Calculated properties

Formula  Symmetry  System  Functional  Average outward displacement of the defect's nearest neighbors [Å]  Maximum host-atom displacement [Å]
SrFe2PAs  I4mm  neutral Sr vacancy, 25-atom cell  r²SCAN  -0.018  0.129
MgZn5S5Te  P3m1  neutral Zn-on-Mg antisite, 48-atom cell  HSE  -0.061  0.101
HfSc2MgO6  No. 146  neutral Sc-on-Hf antisite defect, 40-atom cell  r²SCAN  0.032  0.043
Al3ZrHf12  No. 123  neutral Al-on-Hf antisite defect (site 2 of 5), 32-atom cell  r²SCAN  -0.052  0.103
TaW6Al  P4/mmm  neutral W-on-Ta antisite, 32-atom cell  r²SCAN  -0.019  0.019
MnV3  No. 223  neutral vacancy on the vanadium sublattice, 32-atom cell  r²SCAN  -0.024  0.374
Zn3Mg5O8  No. 6  neutral vacancy on the O sublattice (site 3 of 8), 32-atom cell  r²SCAN  -0.056  0.326
Pt2Ni2GeSi  P4mm  neutral Ni-on-Si antisite, 24-atom cell  r²SCAN  0.045  0.217
Sc4Y3N7  No. 166  neutral vacancy on the Sc sublattice (site 2 of 2), 42-atom cell  r²SCAN  0.175  0.179
Al2Fe6B  No. 189  neutral Al-on-Fe antisite defect (13-fold site), 27-atom cell  r²SCAN  0.017  0.094
Sn3Ge7  No. 119  neutral vacancy on the Sn sublattice (next to 4 Sn), 30-atom cell  r²SCAN  -0.417  0.512
MgZn5SSe5  Cm  neutral Se vacancy (site 1 of 5), 36-atom cell  r²SCAN  -0.374  0.643